DFT results

[PBEsol] ordered Na0.25Li0.75H2N (I-4): computed widest gap near the Fermi level = 2.598 eV, computed gap between filled and empty levels = 2.598 eV
[revTPSS] ordered RbK0.5Na0.5S3 (Cm): volume = 28.0 Å³ per atom
[PBEsol] Ba2CuO3(001) surface (Immm), 13.0 Å thick film: work function = 1.70 eV
[PBE+rVV10L] Hf2TiCN2(010) surface (Imm2), 9.0 Å thick film: density of states within about 0.2 eV of the Fermi level = 0.271 states/eV per atom
[PBEsol] ordered Zr0.5Ti0.5Si0.5Ge0.5 (P21/m): shortest distance between two atoms = 2.497 Å
[optB88-vdW] ordered W0.5Mo0.5S2 (P-6m2), Nb atom occupying a W lattice site (Nb_{W}), site fraction 1/4 (remark: doubtful: it includes the strain energy of another functional's geometry): substitution energy = -0.77 eV
[PBE] ordered In0.5Ga0.5As0.75Sb0.25 (Amm2): bulk modulus = 49 GPa
[RPBE] ordered In0.25Al0.75P (I-42m), neutral antisite In on the Al sublattice (In_{Al}) (site 2 of 2), 32-atom cell, μ_i = μ_i(pure element) (remark: doubtful: it includes the strain energy of another functional's geometry): formation energy = 1.31 eV
[r²SCAN] PtCu5(10-10) surface (P-3m1), 6.8 Å thick film: computed band gap = 0.00 eV
[RPBE] NbSSe, 2D slab (remark: doubtful): work function = 5.72 eV
[rev-vdW-DF2] GeSb2Se2Te2 (R3m), 2D slab, 1-layer-thick film (remark: doubtful: it includes the strain energy of another functional's geometry): formation energy = -0.10 eV per atom
[PBE] W2TiVO8 (Cmmm), (010) surface, 3.4 Å film (remark: doubtful): density of states within about 0.2 eV of the Fermi level = 0.961 states/eV per atom
[LDA] ordered GaSe0.75S0.25 (P3m1), neutral antisite Ga on the S sublattice (Ga_{S}), biaxially strained by -2.4% in the (0001) plane, cell of 32 atoms (remark: doubtful: the moment doesn't fit the electron count, so bands are partly filled on this k-mesh): net spin moment of the cell = 0.657 μB, largest spin moment on one atom = 0.093 μB
[r²SCAN+rVV10] white tin (tin), (001) surface, 4.0 Å thick film (remark: doubtful): density of states within about 0.2 eV of the Fermi level = 0.592 states/eV per atom
[PBE+D3(BJ)] NbWSe3Te (P3m1), Ta atom occupying a Nb lattice site (Ta_{Nb}), site fraction 1/4: substitution energy = 0.22 eV
[PBE] CoNi2Si6 (Immm), (100) surface, 7.6 Å film (remark: doubtful): density of states within about 0.2 eV of the Fermi level = 0.244 states/eV per atom
[PBE] WMoO6 (P4mm), V substituting for Mo, 1 in 4: lattice constant a = 5.288 Å, lattice constant c = 4.106 Å, mean distance from the doped site to its 5 nearest neighbours = 1.826 Å, change in volume per atom = -0.389 %
[PBE] SnGe2SeTe2 (P3m1) (remark: doubtful: the k-points may have missed a band edge, or a crossing of bands): computed widest gap near the Fermi level = 0.556 eV, computed gap between filled and empty levels = 0.556 eV
[PBE] ordered GaP0.6As0.4(11-20) surface (R3m), 7.9 Å thick film: surface energy = 0.64 J/m²
[PBEsol] NiFePdCo (P31m): density of states within about 0.4 eV of the Fermi level = 1.036 states/eV per atom, spin polarisation near the Fermi level = -65.14 %, largest spin moment on one atom = 2.886 μB
[LDA] aluminum nitride, S atom occupying a N lattice site (S_{N}), site fraction 1/24 (remark: doubtful: it includes the strain energy of another functional's geometry): substitution energy = 4.87 eV
[BLYP] ordered Sn0.5Ge0.5S0.5Te0.5(010) surface (Cm), 4.2 Å thick film: electron affinity = 3.54 eV
[PBEsol] cubic titanium carbide, Ta atom occupying a Ti lattice site (Ta_{Ti}), site fraction 1/16: density of states within about 0.4 eV of the Fermi level = 0.174 states/eV per atom
[PBEsol+D3(BJ)] AlInGa2O6 (R3) (remark: doubtful: it includes the strain energy of another functional's geometry): energy of mixing from InGaO3 and AlGaO3 in the R32 structure = 0.150 meV/atom